DFT results

Within TASK on r²SCAN geometries, crystalline InGaZnO$_{4}$ (R3m) containing 4.9×10²⁰ cm⁻³ of substitutional W on 4% of the In positions (Ga, Zn in separate layers, ordered array of neutral dopants, undoped-host r2SCAN cell, site point group 3m, SOC off) (remark: the same calculation in HSE06 missed its lab check; dopant states pin the Fermi level, so the carrier count is an estimate) is found to have an optical effective mass along the c axis (undoped host, rigid bands, same electron concentration) of 0.317 mₑ and a Drude effective mass transverse to the c axis of the dopant-free host with the same number of electrons in rigid bands of 0.318 mₑ.

Within LAK on r²SCAN geometries, hexagonal ZnO (P63mc) with V substituting for 6.25% of the Zn atoms (2.6×10²¹ cm⁻³) (periodic neutral impurities, r2SCAN lattice of the undoped host, spin-orbit coupling neglected) (remark: the same calculation in HSE06 missed its lab check) is found to have an optical effective mass along the c axis (undoped host, rigid bands, same electron concentration) of 0.567 mₑ and a Drude effective mass transverse to the c axis of the dopant-free host with the same number of electrons in rigid bands of 0.586 mₑ.

InN (space group P6_3mc) doped with 8.9×10²⁰ cm⁻³ of O replacing 2.78% of the N atoms (periodic neutral impurities, r2SCAN lattice of the undoped host, spin-orbit coupling neglected) was studied in r²SCAN (remark: the same calculation in HSE06 missed its lab check), where its optical effective mass along the c axis (undoped host, rigid bands, same electron concentration) equals 0.402 mₑ and its Drude effective mass transverse to the c axis of the dopant-free host with the same number of electrons in rigid bands equals 0.440 mₑ.